According to r²SCAN, HfZr5Al3N3 [Cm] (using the HfZr5Ga3N3 cell parameters) has an electronic density of states near the Fermi level (within about 0.4 eV) of 0.363 states/eV per atom.

According to HSE06, TaWSi2 [Amm2] has a lowest zone-centre optic mode frequency (negative when imaginary) of 124.2 cm-1.

According to r²SCAN+SOC, NbW2MoSi8 [Cmmm] has an average volume per atom of 13.7 Å^3/atom.

According to PET-OMAD-S (machine-learned potential), In2NP [P3m1] has an average volume per atom of 20.1 Å^3/atom.

At the r²SCAN+rVV10 level, HfSn4S10 [C2/m] shows a heat of formation of -0.83 eV atom⁻¹.

At the PBEsol level, Cd4MgS4Se [R3m] (+0.8% (11-20) biaxial strain) shows a calculated direct gap Eg,dir of 0.753 eV.

According to PBEsol, CuBTe2 [I-42d] has a bulk modulus B0 of 79 GPa.

According to r²SCAN, LaLuCu2O2Se2 [P4mm] has a lowest zone-centre optic mode frequency (negative when imaginary) of 48.04 cm-1, an ε∞ (isotropic average) of 7.304 and a polarization-averaged long-wavelength refractive index of 2.703.

According to GW (G₀W₀@r²SCAN), SrClI [Pnma] has a calculated energy gap of 5.82 eV.

According to M06-SX, Mg4Bi2AsPO12 [Amm2] (at 6 GPa) has a calculated energy gap of 5.46 eV.

According to r²SCAN, Ga2AlNP2 [I-4m2] (+1.5% uniaxial deformation along [001]) has a lattice constant a of 3.631 Å, a length of lattice vector c of 15.59 Å, a theoretical density of 3.916 g/cc, a mean nearest-neighbour distance of 2.198 Å, a d_min(P–first shell) of 2.317 Å and a longest center-to-vertex distance in the P coordination polyhedron of 2.322 Å.

At the PBEsol level, Hg3ZnSe4 [I-42m] shows an average volume per atom of 27.0 Å^3/atom.

At the WC level, CuTaSn [P6_3/mmc] shows a calculated energy gap of 0.00 eV.

According to rVV10, Zn4Se3Te [Pmm2] (+5.4% shear strain between [100] and [001]) has a strain energy of 3.184 meV atom⁻¹ and a shear stress of 0.773 GPa.

At the HSE06 level, BaPbCu4O6 [C2/m] shows an average volume per atom of 14.4 Å^3/atom.

At the r²SCAN level, GaAl2BAs4 [Amm2] (on the lattice of GaAl2BP4) shows a mean nearest-neighbour distance of 2.196 Å and an As-site bond distance averaged over the first neighbor shell of 2.244 Å.

At the LDA (VWN) level, Heusler TiRu2Sn [Fm-3m] shows an electronic density of states near the Fermi level (within about 0.2 eV) of 0.150 states/eV per atom and a Fermi velocity averaged over the Fermi surface of 2.123 10⁵ m/s.

At the PBEsol level, Lu3AgO6 [P-1] (remark: doubtful) shows an ε∞ (isotropic average) of 6.468 and a polarization-averaged long-wavelength refractive index of 2.543.

According to r²SCAN, Ti4SiGe3 [Cm] has an average volume per atom of 15.6 Å^3/atom.

At the PBEsol level, NaBiTe2 [R3m] (remark: without LO-TO splitting) shows a maximum zone-center phonon frequency (no LO-TO splitting) of 144 cm-1.

According to rVV10, GeIn2Te4 [R-3m] (remark: without LO-TO splitting) has a maximum zone-center phonon frequency (no LO-TO splitting) of 145 cm-1.

At the PBEsol+DMFT level, Mn2InP2 [Cmmm] (using the Mn2InB2 cell parameters) shows a calculated energy gap of 0.00 eV.

According to r²SCAN, Ti2PdAu3 [P4mm] (on the lattice of Zr2PdAu3) has a lowest zone-centre optic mode frequency (negative when imaginary) of 38.66 cm-1.

At the PBEsol level, stannite AZTS shows an average volume per atom of 22.2 Å^3/atom.